Ba3Pd2Sb4 (C2/m) by r2SCAN+rVV10 -> second-order elastic constant C44 17.4 GPa, second-order elastic constant C55 22.4 GPa, second-order elastic constant C66 18.0 GPa, second-order elastic constant C15 0.1 GPa, second-order elastic constant C25 -7.4 GPa, second-order elastic constant C35 -6.1 GPa